trigonal NbTiAl10 [P312], Zn at the Al position (site 2 of 5), substitution level 1/30 by DFT (PBEsol) => N(E) within ~0.4 eV of EF 0.630 states/eV per atom
tetragonal Hf2ZrCN2 [I4/mmm], Mo at the Zr position, substitution level 1/5 by DFT (LDA) => N(E) within ~0.4 eV of EF 0.255 states/eV per atom
L12 FePd3, Mn at the Fe position, Mn doping level: 25% by DFT (LDA) => N(E) within ~0.4 eV of EF 0.979 states/eV per atom, spin polarization P close to the Fermi level -33.18 %, total magnetization of the cell 16.93 μ_B, largest local magnetic moment (spin contribution) 3.836 μ_B
CuCr2S4 [I41/amd] by DFT (PBE) => N(E) within ~0.4 eV of EF 0.407 states/eV per atom, spin polarization P close to the Fermi level 81.22 %, largest local magnetic moment (spin contribution) 2.713 μ_B
PdZnAl4 [I222], under -1.2% of biaxial strain in the (100) plane by AM05 => N(E) within ~0.4 eV of EF 0.349 states/eV per atom
rhombohedral WRu3O8 [R-3], F at the O position (next to 3 Ru), F doping level: 12.5% by DFT (PBEsol) => N(E) within ~0.4 eV of EF 0.563 states/eV per atom
hexagonal MnNiP [P-62m] by DFT (r2SCAN) => N(E) within ~0.4 eV of EF 0.559 states/eV per atom, spin polarization P close to the Fermi level -23.02 %, largest local magnetic moment (spin contribution) 2.799 μ_B
NbS [P-3m1], neutral C interstitial, 36-atom cell by DFT (r2SCAN) => N(E) within ~0.4 eV of EF 0.552 states/eV per atom
trigonal Co3Ag3Cu3InPd2 [P3m1] by DFT (PBEsol) => N(E) within ~0.4 eV of EF 0.735 states/eV per atom, spin polarization P close to the Fermi level -51.63 %, largest local magnetic moment (spin contribution) 1.637 μ_B, enthalpy of mixing ΔH_mix from the P3m1 end members CoAgCuIn and CoAgCuPd -58.05 meV atom⁻¹
cubic Fe4Co3Pd [Im-3m] by DFT (PBE) (remark: doubtful) => N(E) within ~0.4 eV of EF 0.943 states/eV per atom, spin polarization P close to the Fermi level -67.12 %
rhombohedral SnSi3Ge4 [R3m], In at the Sn position, substitution level 1/4 by DFT (PBEsol) => N(E) within ~0.4 eV of EF 0.087 states/eV per atom
rhombohedral PdNi [R-3m], Co at the Ni position, Co doping level: 12.5% by DFT (PBEsol) => N(E) within ~0.4 eV of EF 1.426 states/eV per atom, spin polarization P close to the Fermi level -62.39 %, total magnetization of the cell 9.342 μ_B, largest local magnetic moment (spin contribution) 1.984 μ_B
orthorhombic Ag3Sb [Pmmn] by DFT (PBE) => N(E) within ~0.4 eV of EF 0.237 states/eV per atom
Hf4Zr4C3N5 [P1], neutral C vacancy (next to 3 Hf and 3 Zr), 32-atom cell by DFT (PBE) => N(E) within ~0.4 eV of EF 0.264 states/eV per atom
trigonal Ge2SbGaTe5 [P3m1] by rev-vdW-DF2 => N(E) within ~0.4 eV of EF 0.348 states/eV per atom
CsCl-type RuSi [Pm-3m], neutral Ru vacancy, cell size N_atoms = 32 by r2SCAN+rVV10 => N(E) within ~0.4 eV of EF 0.188 states/eV per atom
orthorhombic CoNiAs2 [Pnnm], (001) surface plane, 7.2 Å thick layer by DFT (PBEsol) => N(E) within ~0.4 eV of EF 0.667 states/eV per atom
trigonal PtSeTe [P3m1], neutral Te vacancy, cell size N_atoms = 27 by DFT (PBE) => N(E) within ~0.4 eV of EF 0.411 states/eV per atom
orthorhombic PtPb4 [Ccce] by DFT (LDA) (remark: doubtful) => N(E) within ~0.4 eV of EF 0.496 states/eV per atom
tetragonal VNbO4 [I41md] by DFT (r2SCAN) => N(E) within ~0.4 eV of EF 0.178 states/eV per atom, spin polarization P close to the Fermi level 99.20 %, largest local magnetic moment (spin contribution) 1.467 μ_B
orthorhombic CrTiZrN3 [Imm2] by DFT (r2SCAN) => N(E) within ~0.4 eV of EF 0.334 states/eV per atom, spin polarization P close to the Fermi level -11.70 %, largest local magnetic moment (spin contribution) 2.813 μ_B
rhombohedral Hf4CN3 [R-3m], B at the N position (site 1 of 2), substitution level 1/12 by DFT (r2SCAN) => N(E) within ~0.4 eV of EF 0.229 states/eV per atom
orthorhombic CoNi3Si8 [Cmmm], Au at the Ni position (site 1 of 2), substitution level 1/6 by optB88-vdW => N(E) within ~0.4 eV of EF 0.284 states/eV per atom
orthorhombic GaAl2As3 [Immm], Si at the Al position, Si doping level: 25% by DFT (LDA) => N(E) within ~0.4 eV of EF 0.395 states/eV per atom
InAuSb2 [P3m1] by DFT (PBEsol) => N(E) within ~0.4 eV of EF 0.543 states/eV per atom
monoclinic PdPt3Ge2Si2 [Pm] by DFT (r2SCAN) => N(E) within ~0.4 eV of EF 0.242 states/eV per atom
NiRu3Si8 [Pm-3m] by DFT (PBE) (remark: doubtful) => N(E) within ~0.4 eV of EF 0.476 states/eV per atom
trigonal ScIrAs [P31m] by DFT (LDA) => N(E) within ~0.4 eV of EF 0.502 states/eV per atom
PtPdNi2Ge4 [Pm] by DFT (PBEsol) => N(E) within ~0.4 eV of EF 0.341 states/eV per atom
L10 MnGa, neutral Mn vacancy, cell size N_atoms = 32 by DFT (PBEsol) => N(E) within ~0.4 eV of EF 0.547 states/eV per atom, spin polarization P close to the Fermi level -26.36 %, total magnetization of the cell 36.51 μ_B, largest local magnetic moment (spin contribution) 2.550 μ_B
tetragonal Hf3CrN4 [P4/mmm] by DFT (r2SCAN) => N(E) within ~0.4 eV of EF 0.292 states/eV per atom, spin polarization P close to the Fermi level 21.77 %, largest local magnetic moment (spin contribution) 3.111 μ_B
B2 NiGa [Pm-3m], Mn substituting for Ni, 1 in 16 by DFT (PBE) => N(E) within ~0.4 eV of EF 0.509 states/eV per atom, spin polarization P close to the Fermi level -1.05 %, largest local magnetic moment (spin contribution) 1.810 μ_B